* Pd3Cu/Ir(111) under +1.5% strain at 180 °C: VASP (RPBE) d-band center relative to the Fermi level -1.91 eV, energy of the most favorable exchange with the second layer 0.50 eV, atop M–CO stretch frequency 427 cm^-1, temperature for thermal desorption 358 K
* Pd(111) at −1% strain, 200 °C: VASP (RPBE) d-band center relative to the Fermi level -1.57 eV, energy of the most favorable exchange with the second layer 0.00 eV, atop M–CO stretch frequency 443 cm^-1, temperature for thermal desorption 495 K
* Au3Pd on Ir(111) at 150 °C: RPBE d-band center relative to the Fermi level -3.62 eV, energy of the most favorable exchange with the second layer 0.95 eV
* Ir3Ga/Ir(111) under +2% strain at 200 °C: VASP (RPBE) d-band center relative to the Fermi level -1.79 eV, energy of the most favorable exchange with the second layer -0.29 eV, adsorption energy of CO -1.74 eV, atop M–CO stretch frequency 513 cm^-1, ν_C–O (on-top CO) 2043 cm^-1
* Pt3Au/Ir/Ru(0001) at −1% strain, 150 °C: our DFT code (PBE) d-band center relative to the Fermi level -2.59 eV, energy of the most favorable exchange with the second layer 1.00 eV, adsorption energy of CO -1.28 eV, atop M–CO stretch frequency 487 cm^-1
* Pt/Rh(111) at +1.5% strain, 170 °C: VASP (RPBE) d-band center relative to the Fermi level -2.29 eV, energy of the most favorable exchange with the second layer 0.29 eV, adsorption energy of CO -1.09 eV, atop M–CO stretch frequency 471 cm^-1, ν_C–O (on-top CO) 2079 cm^-1
* Rh3Ni/Rh(111) under −1% strain: VASP (RPBE) d-band center relative to the Fermi level -1.70 eV, energy of the most favorable exchange with the second layer -0.13 eV, overpotential for O₂ reduction 1.25 V, HER overpotential 0.22 V
* Rh3Ru/Ir(111) under +2% strain: our DFT code (PBE) d-band center relative to the Fermi level -1.99 eV, energy of the most favorable exchange with the second layer -0.30 eV, vertical distance of OH above the scaling line -0.16 eV, overpotential for O₂ reduction 1.66 V
* Pt(111): VASP (RPBE) d-band center relative to the Fermi level -1.98 eV, energy of the most favorable exchange with the second layer 0.00 eV, vertical distance of OH above the scaling line 0.29 eV, overpotential for O₂ reduction 0.635 V
* Au/Ir(111) at +1% strain: our DFT code (PBE) d-band center relative to the Fermi level -3.70 eV, energy of the most favorable exchange with the second layer 1.49 eV, vertical distance of OH above the scaling line 0.12 eV, overpotential for O₂ reduction 0.747 V
* Pd3Au/Pd(111) under −2% strain at 180 °C: VASP (RPBE) d-band center relative to the Fermi level -1.61 eV, energy of the most favorable exchange with the second layer 0.42 eV, adsorption energy of CO -1.49 eV, fractional surface coverage (θ) of CO 0.35 ML
* Pd/Ir(111) slab with an applied strain of −1.3%: VASP (RPBE) d-band center relative to the Fermi level -2.08 eV, energy of the most favorable exchange with the second layer 0.57 eV, vertical distance of OH above the scaling line 0.07 eV, overpotential for O₂ reduction 0.654 V